DFT results

formula	symmetry	method	remark	energy of mixing from KTaO3 and LiTaO3 in the Pm-3m structure [meV/atom]
KLiTa2O6	Fm-3m	DFT-r2SCAN	doubtful: the cell and its end members may not have kept one structure	3.685